Calculated properties

Sc₄Se₄S (I4/m, tetragonal), wavelength: 633, thickness: 200 | PBEsol, from the optical spectrum | Drude plasma energy ħω_p: 3.87 eV